Computed values

Q: What does ωB97M-V//ωB97X-D3(BJ) give for the homogeneous gas reaction in which Sn(CH3)4 and AlCl3 swap ligands to yield Sn(CH3)3Cl and Al(CH3)Cl2 (remark: not checked against measurements)?
A: The ΔHr(T = 298 K) is 7.4 kJ/mol, the ΔGr at 1 bar and 100 °C is -2.5 kJ/mol, the ΔGr at 1 bar and 200 °C is -4.8 kJ/mol, the ΔGr at 1 bar and 300 °C is -7.0 kJ/mol and the ΔGr at 1 bar and 400 °C is -9.2 kJ/mol.

Q: What does HISS + one-dimensional multiphonon theory with HSE06 coupling give for a copper atom occupying a silicon lattice site in zinc-blende SiC (net spin 3 μB at charge 0 and 2 μB at charge -1) (remark: the spin is unsure; from an extrapolated curve; other routes probably dominate; such values missed their lab check badly, and real capture can be far faster)?
A: The direct MPE electron capture cross section at room temperature (initial charge 0) is 1.5e-19 cm².

Q: What does HSE06 on r2SCAN+rVV10 geometries give for rs-Al0.67Sc0.33N with 2.08 cation% Zn and 2.08 cation% Ti (stress-free, one quasi-random Al30Sc16TiZnN48 cell) (remark: this method missed its lab check)?
A: The calculated band gap (counting any defect levels) is 2.24 eV.

Q: What does r2SCAN+rVV10 give for O-covered Ag(111) at a coverage of 13.9 O atoms/nm², starting from the clean surface (0.86 nm² cell) (remark: a rebuilt layer, which a real surface needn't reach; from a provisional projection)?
A: The avg. ICOHP (Ag–Ag back bonds, intact), before modification, surface Ag binding 1 added O is -0.61 eV and the ⟨ICOHP⟩ of intact Ag–Ag backbonds, after modification, surface Ag with 1 added O is -0.56 eV.

Q: What does r2SCAN on HSE06 geometries give for a nitrogen atom occupying an oxygen lattice site neighboring a vacancy on the indium sublattice in InGaZnO4 (P2/m) (Ga and Zn ordered in rows, charge -1, spin 1/2, on the In site with 6 O at a mean 2.19 Å and the O site with 1 Ga and 3 In at a mean 2.15 Å, about C1 symmetry, nucleus: In with 6 O at 2.08 to 2.31 Å, 3.11 Å from the atom with the most spin) (remark: this charge is never the stable one; the isotropic part lacks core polarization)?
A: The isotropic part of the ¹¹⁵In hyperfine interaction is 11.7 MHz and the ¹¹⁵In dipolar hyperfine coupling T (A∥ = A_iso + 2T) is 1.81 MHz.

Task: estimate the rev-vdW-DF2 result for an ordered monolayer of the sulfonic acid C6H6O3S (R-SO3H → RSO3* + H*, R = phenyl, H* on a surface anion) on bare tetragonal SrTiO3(001), SrO-ended (3.3 molecules per nm², 1 per cell) (remark: not checked against measurements).
Answer: per-molecule reaction energy ΔEr (from the uncoated surface and gaseous reactant, ΔEr < 0 favorable) -3.08 eV and ΔE_rxn per unit area (vs uncoated surface + gas, negative if exothermic) -10.2 eV/nm²

Task: estimate the DFT-r2SCAN result for an O atom (bonded to 1 In, 2 Ga and 1 Zn at 1.86 to 2.50 Å) in amorphous In-Ga-Zn-O (In:Ga:Zn = 3:1:1) (defect-free, quenched sample 8) (remark: such values missed their lab check; a learned potential made the glass).
Answer: NQCC C_Q for ¹⁷O 2.74 MHz and η (EFG) 0.69

Task: estimate the DFT-r2SCAN result for an In atom (bonded to 5 O at 2.06 to 2.15 Å) in amorphous In-Ga-Zn-O (In:Ga:Zn = 3:2:1) (defect-free, quenched sample 6) (remark: such values missed their lab check, which had only other elements; a learned potential made the glass).
Answer: ¹¹⁵In quadrupolar coupling constant C_Q 196 MHz and η (EFG) 0.77

Q: What does DFT-r2SCAN give for O on S's site next to Se on S's site in 2H-MoS2 (P63/mmc) (2H polytype, at the measured lattice, charge 0) (remark: such values missed their lab check, which had only other elements)?
A: The initial-state Mo 3d core-level binding energy shift relative to the pristine crystal for an atom 1.7 Å from the defect center is 0.19 eV, the initial-state contribution to the S 2p XPS binding-energy shift from the pristine crystal, averaged over 2 atoms 2.7 Å from the defect centre is -0.03 eV, the initial-state Mo 3d core-level binding energy shift relative to the pristine crystal for an atom 2.7 Å from the defect center is 0.23 eV, the initial-state Mo 3d core-level binding energy shift relative to the pristine crystal for an atom 2.8 Å from the defect center is -0.05 eV, the initial-state S 2p core-level binding energy shift relative to the pristine crystal for an atom 3.3 Å from the defect center is 0.03 eV and the initial-state S 2p core-level binding energy shift relative to the pristine crystal for an atom 3.4 Å from the defect center is -0.05 eV.

Task: estimate the DFT-r2SCAN result for vacancy-mediated migration of cadmium in MoC (P-6m2) (on C's site, paired with a vacancy of C).
Answer: cadmium Bader net charge in the minimum-energy state -0.01 e, μ(Cd) in the lowest-energy state 0 μ_B, defect-induced volume change upon relaxation, lowest-energy state 14.4 Å3, closest Cd-Mo contact in the lowest-energy structure 2.40 Å and closest Cd-C contact in the lowest-energy structure 2.49 Å

Q: What does DFT-HSE06 give for a near-interfacial V_Si center in a HfO2-on-Si(001) stack (3.0 Å into the Si from interface 2, the lower (001) face of Si against HfO2, at a site bonded to 4 Si) (remark: one site in one model; a nearby site is lower; a lower state of another sort isn't counted; not converged with the cell's size; this method missed its lab check)?
A: The thermodynamic transition level ε(+2/+1) relative to the Si valence band maximum is 0.00 eV, the depth of the (+2/+1) transition level below the Si conduction band edge is 1.13 eV, the thermodynamic charge-state transition energy (+2/+1) measured from the valence band top of amorphous HfO2 is 2.83 eV and the CTL (+2/+1) depth below the a-HfO2 CBM is 2.72 eV.

Task: estimate the ωB97M(2) with measured sublimation enthalpies result for the reaction Rh(acac)(cod)(g) + 67/2 O3(g) → Rh(s) + 13 CO2(g) + 67/2 O2(g) + 19/2 H2O(g) (acac: acetylacetonate, cod: 1,5-cyclooctadiene) (remark: the same calculation in ωB97M-V missed its lab check).
Answer: 298 K reaction enthalpy -134.52 eV